compound, symmetry, case, method, theoretical energy band gap [eV], measured
(110) ZrSiO4 surface, No. 141, 9.4 Å thick film, LAK, 4.82, "bulk ZrSiO4 (body-centred tetragonal, I41/amd): band gap 6.5 eV (approximate)"